Calculated properties

| Compound | Space group | Case | Functional | Remark | Result |
|---|---|---|---|---|---|
| MoW₂ (001) | Cmcm | 4.5 Å thick film | r2SCAN | - | work function 4.5 eV |
| Zr₃S₃Se₂Te | P3m1 | antimony dopant on a zirconium site (SbZr) (next to 6 S), 1/12 substitution | r²SCAN+D3(BJ) | - | substitution energy E_sub 4.8 eV |
| BaPt2Al2 | I4/mmm | - | r²SCAN+rVV10+SOC | - | mean density of states in a window of roughly ±0.4 eV centred on EF 0.446 states/eV per atom |
| Al₆AgCu₃Sc₂ | P-6m2 | - | PET-OMAD-S (machine-learned potential) | - | shear sound speed (polycrystalline) 3.645 km s⁻¹; θD from elastic constants 477.5 K |
| Ba₂P (001) | Fd-3m | 16.4 Å thick film | GAM | - | calculated energy band gap 0.0 eV |
| Ga₂B₅N₆P | R3m | carbon dopant on a nitrogen site (CN) (site 1 of 6), 4.17% C doping | r2SCAN | - | a-axis lattice constant 2.838 Å; c-axis lattice parameter 49.60 Å; average distance from the dopant site to its 3 nearest neighbors 1.675 Å; per-atom volume change ΔV/V0 -0.203 % |
| Zr6CoSe2 | P31m | neutral Co-on-Zr antisite (14-fold site), 27-atom cell, from the pure elements | PET-OMat-S (machine-learned potential) | - | E_form 1.2 eV |
| CdSrAsI | R-3m | 2D form, 2 ML | PET-OMat-S+D3(BJ) (machine-learned potential) | - | cleavage energy 0.2 J/m^2 |
| GaPd₂Mg (110) | Fm-3m | 6.5 Å thick film | r²SCAN-L | doubtful: it includes the strain energy of another functional's geometry | surface energy per unit area 1.0 J/m^2 |
| Mn2AlSi | - | (100) film, about 8 Å thick (on the ordered crystal's own axes), with Zn for the outermost Al | r2SCAN | - | mean density of states in a window of roughly ±0.2 eV centred on EF 0.493 states/eV per atom; spin polarization near the Fermi level -49.48 %; maximum spin magnetic moment on a single atom 3.691 Bohr magnetons |
| SnGe₃Si₁₀ | R3m | indium dopant on a germanium site (InGe) (site 2 of 3), 1/9 substitution | SOGGA | doubtful: it includes the strain energy of another functional's geometry | substitution energy E_sub 0.9 eV |
| Al₇P₂As₃Sb₂ | R3m | carbon dopant on a phosphorus site (CP) (site 2 of 2), 1/8 substitution | PBEsol | doubtful: the moment doesn't fit the electron count, so bands are partly filled on this k-mesh | net spin magnetic moment per cell 0.552 Bohr magnetons; maximum spin magnetic moment on a single atom 0.043 Bohr magnetons |